Within DD-RSH-CAM, MgHg2Se3 (space group #8) is found to have a computed VBM–CBM gap of 1.21 eV.
ordered In0.4Al0.6P (space group #160) (on the lattice of In2Al3As5) was studied in r²SCANh+SOC, where its computed VBM–CBM gap equals 2.05 eV.
IrRu (space group I41/amd) was studied in rev-vdW-DF2, where its computed VBM–CBM gap equals 0.00 eV.
CuGaC4N4 (space group #215) was studied in MS1, where its computed VBM–CBM gap equals 3.34 eV.
Within r²SCAN+rVV10, AuCoS2 (space group #194) is found to have a computed VBM–CBM gap of 0.48 eV.
Within BLYP, inverse spinel Mg2SnO4 (space group #74) is found to have a computed VBM–CBM gap of 2.94 eV.
Within PBEsol, Au5Al (space group #123) (on the lattice of Pt5Al) is found to have a computed VBM–CBM gap of 0.00 eV.
Within LDA, CuPt-ordered Ga0.5Al0.5As (at 2 GPa) is found to have a computed VBM–CBM gap of 0.98 eV.